Calculations on a neutral C-site vacancy (site 1 of 8) in SiC4 in R3m (periodic cell with 40 atoms) with GGA-PBE yield an average outward breathing displacement of the defect's nearest neighbours of 0.183 Å and a displacement d_max of the most displaced host atom of 0.243 Å.